{"compound": "subsurface interstitial B under the W(100) surface", "system": "1.2 B atoms/nm², most stable site 2.15 to 4.3 Å deep", "method": "rev-vdW-DF2", "lowest of the three vibrational frequencies of B (host atoms fixed) [1/cm]": 614, "ν_mid(B) (middle of 3 modes, fixed host) [1/cm]": 618, "B vibrational frequency (highest of three modes, frozen lattice) [1/cm]": 1007}
{"compound": "excess boron atom in a-TaN", "system": "in one cell, at the highest saddle of the easiest endless path, with nearby atoms N 1.39, Ta 2.13, Ta 2.33, Ta 2.36 Å away", "method": "r²SCAN", "remark": "a learned potential made the glass; no mode is imaginary here, as the unstable one also moves the host", "lowest of the three B vibrational frequencies with host atoms fixed [1/cm]": 212, "ν2 of B (fixed host, ν1 ≤ ν2 ≤ ν3) [1/cm]": 558, "B vibrational frequency (frozen host, highest of three modes) [1/cm]": 1093}
{"compound": "saddle point for B migration into the Ni/Si-terminated (010) surface of NiSi", "system": "axes b < a < c, 1.7 B atoms/nm², between its most stable site up to 2.15 Å deep and that 2.15 to 4.3 Å deep", "method": "rev-vdW-DF2", "remark": "the saddle leads to a state with a displaced host atom", "wavenumber ν̃ of the lower of two localised B modes across the path in a static lattice [1/cm]": 484, "B vibrational frequency (higher of two transverse modes, frozen lattice) [1/cm]": 555}